{"compound": "Ni9Fe2Mn", "space_group": "Cmmm, no. 65", "system": "under 6 GPa pressure", "method": "r2SCAN meta-GGA", "DOS near EF (about ±0.4 eV) [states/eV per atom]": 0.527, "near-EF spin polarization [%]": -45.89, "highest spin magnetic moment among all atomic sites [μ_B]": 3.562}
{"compound": "tetragonal yttrium oxide chloride", "space_group": "P4/nmm, no. 129", "system": "ε_biax = +1.5% in the (001) plane", "method": "rev-vdW-DF2", "electron effective mass [m0]": 0.86}